First-principles data

Calculations on Rh incorporated on the Si sublattice in zinc-blende GeSi (ordered structure, neutral charge state with 1 unpaired electron) with DFT-r2SCAN (remark: rough, as its electronic state depends on the k-points) yield an on-site IFC of Rh (softest axis) of 13.2 eV/Å², an intermediate principal on-site spring constant k_mid of rhodium of 13.2 eV/Å² and an on-site spring constant k_max of rhodium in the direction of greatest stiffness of 15.3 eV/Å².